Crystal  Space group  System  Theory  Theoretical band gap [eV]
K2PbSeTe  P21/m  (010) surface, 6.8 Å film  TASK  3.0